Calculated properties

DD-PBE0 on HSE06 geometries predicts that P incorporated on the Si sublattice paired with F in an interstitial position (P_{Si}–F_{i}) in 4H-silicon carbide (4H polytype, charge +1, spin 1/2, on the quasi-cubic site of Si, about C1 symmetry, nucleus: F with 1 Si at 1.64 Å, part of the defect, 2.02 Å from the atom with the most spin) (remark: this charge is never the stable one) has an isotropic ¹⁹F hyperfine coupling a of 683 MHz, an axial ¹⁹F hyperfine coupling b (A∥ = a + 2b) of 153 MHz and a net spin on the atom (in its Voronoi cell) of 0.088 electrons.